{"formula": "[Ba(C3H2O4)(H2O)8](aq)", "case": "tricapped trigonal prismatic, singlet, ligand bound by 1 carboxyl O; ligand, in any protonation state: malonate", "xc": "ωB97M-V/SMD//B3LYP-D4 with no outer waters", "IAO partial charge of Ba [e]": 1.82, "malonate group charge from IAO analysis [e]": -1.77, "mean IAO charge of the aqua ligands [e]": -0.01, "maximum hydrogen IAO charge [e]": 0.423}